Computed values

We ran hybrid DFT (HSE06) on low-pressure Mg3BN3 (+0.8% biaxial strain in the (10-10) plane) and found that its calculated band gap is 2.59 eV.